Hf₃Pd₄In (P4/mmm, no. 123)
functional: r2SCAN
n(Hf 5d) per atom summed over filled states: 2.8
occupied Hf 5d band center relative to the Fermi level: -2.92 eV
n(Pd 4d) per atom summed over filled states: 9.2
occupied Pd 4d band center relative to the Fermi level: -3.93 eV
n(In 5s) per atom summed over filled states: 1.1
occupied In 5s band center relative to the Fermi level: -6.46 eV

RhCu2Au (P4/mmm)
functional: r2SCAN
n(Rh 4d) per atom summed over filled states: 8.5
occupied Rh 4d band center relative to the Fermi level: -2.14 eV
n(Cu 3d) per atom summed over filled states: 9.7
occupied Cu 3d band center relative to the Fermi level: -2.48 eV
n(Au 5d) per atom summed over filled states: 9.7
occupied Au 5d band center relative to the Fermi level: -4.63 eV

Ba₂CaP₂ (P2₁/c, no. 14)
functional: r2SCAN+rVV10
n(Ba 5p) per atom summed over filled states: 6.0
Ba 5p-band center vs. VBM (occupied states): -12.92 eV
n(P 3p) per atom summed over filled states: 5.0
P 3p-band center vs. VBM (occupied states): -0.74 eV

Tb4RhIn (F-43m)
functional: r2SCAN
n(In 5p) per atom summed over filled states: 2.4
occupied In 5p band center relative to the Fermi level: -2.14 eV